Computed values

HfIn₂Ti₃ (P4/mmm) / PET-MAD-S 1.6 (machine-learned potential) (remark: without LO-TO splitting) / highest phonon wavenumber at q = 0 (without LO–TO splitting) 212 cm^-1